- B3CuSe5 (P1): r²SCAN net magnetization 0.00 μB per atom
- Rh9Ti7 (Pm-3m): GGA-PBE net magnetization 0.00 μB per atom